Computed values

The etch step (*O)SiF3 + HF(g) → *OH + SiF4(g) (HF breaking the last Si-O back bond; once the site has reacted with 2 HF) on α-cristobalite SiO2 (101) slab, NH2 coverage 4.9 nm⁻² (A_cell = 1.63 nm²) was studied in r²SCAN+rVV10 (remark: not checked against measurements; the surface is metastable, as it has a lower form), where its adsorption energy before reaction (negative if bound) equals -0.81 eV, its reaction energy (from the separated reactants to the separated products) equals 0.16 eV, its reaction energy (from the separated reactants to the separated products, at the best site found) equals -0.06 eV and its reaction energy (from the separated reactants to the adsorbed products, before desorption) equals -0.34 eV.
Within B2GP-PLYP-D3(BJ)//ωB97X-D3(BJ), the gas-phase dissociative ionization e⁻ + Rh(iPr-amd)(C2H4) → Rh(iPr-amd) + C2H4⁺ + 2 e⁻ (iPr-amd: N,N'-diisopropylacetamidinato) (remark: not checked against measurements; a ground state's spin is unsure) is found to have a thermochemical threshold energy at 0 K of 12.45 eV.
Within r²SCAN on HSE06 geometries, a W_Al center in wurtzite AlN [P63mc, no. 186] (charge +2, spin 1/2, about Cs symmetry, nucleus: W with 4 N at 1.90 to 1.96 Å, part of the defect and with the most spin) is found to have a net spin on the atom (in its Voronoi cell) of 0.693 electrons.
SiH3SiH2SiH2 adsorbed on Si-terminated Mo3Si(110) precovered with 8.9 Cl per nm² (1.35 nm² cell) was studied in optB88-vdW//rev-vdW-DF2 (remark: the same calculation in rev-vdW-DF2 missed its lab check on clean surfaces; the surface itself rearranges; the layer rearranges into a higher form than its reference, and a lower one may exist; an adsorbed state may be short-lived; an adsorbate has partly split), where its change in adsorption energy from the clean surface (positive if weaker) equals 2.06 eV.
Within DD-RSH-CAM, vanadium replacing arsenic in alpha-As2Se3 (4e site, 3-fold Se coordination, ⟨d⟩ = 2.42 Å) (remark: this method missed its lab check on levels) is found to have a zero phonon line (electron capture at charge 0) of 1.09 eV, a relaxation energy (electron capture at charge 0) of 0.37 eV, a mean phonon energy (electron capture at charge 0) of 25 meV, a lower bound on the Huang Rhys factor (electron capture at charge 0) of 14.5, a classical barrier to nonradiative capture (electron capture at charge 0) of 0.35 eV and an emission peak if radiative (electron capture at charge 0) of 0.72 eV.
Interstitial Co in zinc-blende BP [F-43m] (charge +1, 2 unpaired electrons) was studied in DFT (r2SCAN), where its distance from Co to B (the 4 nearest B) equals 2.05 Å, its stretching force constant between Co and B (the 4 nearest B) equals 5.7 eV/Å², its distance from Co to P (the 6 nearest P) equals 2.35 Å and its stretching force constant between Co and P (the 6 nearest P) equals 4.6 eV/Å².
An O atom (bonded to 4 Zn; 2.72 Å from the defect) at interstitial H (charge -1; as a hydroxyl; nearest metals Zn at 2.3 Å, Zn at 2.3 Å, Zn at 2.4 Å, Zn at 2.6 Å and Zn at 2.9 Å) in amorphous Ga-Zn mixed oxide with a molar Ga-to-Zn ratio of 1:5 was studied in LAK on r²SCAN geometries (remark: such values missed their lab check; a learned potential made the glass; it may ionize in a larger cell; metals trap two of the electrons, and in HSE06 such forms are almost never as stable as charge +1; includes a lasting rearrangement of the glass; the sign means little, as η is near 1), where its quadrupole coupling C_Q of ¹⁷O equals -1.68 MHz.
Within PBEsol on HSE06 geometries, Li_Mg-Li_Mg in rock salt MgO (charge -1, spin 1/2, about C2v symmetry, nucleus: Mg with 6 O at 2.06 to 2.14 Å, 4.78 Å from the atom with the most spin, mean of 2 alike) (remark: HSE06, which gave the structure, may spread the hole too far; the isotropic part lacks core polarization) is found to have an isotropic ²⁵Mg hyperfine coupling a of 0.49 MHz and an axial ²⁵Mg hyperfine coupling b (A∥ = a + 2b) of -0.13 MHz.
Within TASK, an O vacancy near the interface of SiO2 on relaxed Si0.25Ge0.75(001) (2.9 Å into the amorphous SiO2 from interface 2, at a site bonded to 2 Si) (remark: one site in one model; the same calculation in HSE06 missed its lab check) is found to have an effective correlation energy U (charge +1) of -2.62 eV.
A Zn atom (bonded to 4 O; 3.52 Å from the defect) at an O vacancy holding one H (charge -1; as H on metal; the missing O was bonded to 2 In and 2 Zn; nearest metals In at 1.9 Å, Zn at 2.1 Å, Zn at 2.1 Å, In at 2.2 Å and Zn at 3.5 Å) in amorphous In-Zn mixed oxide with a molar In-to-Zn ratio of 1:2 was studied in HSE06 on r²SCAN geometries (remark: such values missed their lab check; a learned potential made the glass; it may ionize in a larger cell; metals trap two of the electrons, and in HSE06 such forms are almost never as stable as charge +1; the sign means little, as η is near 1), where its quadrupole coupling C_Q of ⁶⁷Zn equals -19.8 MHz.
Within r²SCAN ΔSCF on r²SCAN+rVV10 geometries, a surface O atom (bonded to 3 Ru, and to Ru of the adsorbate; 0.1 Å above the adsorbate-free surface's top heavy atom) beside reacted (benzene)(1,3-cyclohexadiene)ruthenium (split into C6H8Ru (on O and Ru) and C6H6 (with no bond to the surface)) on Ru(0001) surface with a 1/4 ML p(2×2) oxygen adlayer in hcp hollow sites (coverage = 0.99/nm2) (remark: its lab check passed, but had no case like this; other products may be lower) is found to have a core-level O 1s binding energy (from the Fermi level, calibrated to one measured line) of 530.63 eV.
Within DD-PBE0 on HSE06 geometries, a complex of vanadium replacing silicon and the carbon self-interstitial in 4H-SiC [P63mc, no. 186] (4H polytype, charge +1, spin 1, on the quasi-cubic site of Si, about C3v symmetry, nucleus: V with 5 C at 1.75 to 2.24 Å and 3 Si at 2.58 Å, part of the defect and with the most spin) (remark: transition-metal guests' couplings missed their lab check; the ground state is unsure; the orbital term is left out, and may be large) is found to have an axial ⁵¹V hyperfine coupling b (A∥ = a + 2b) of 4.59 MHz.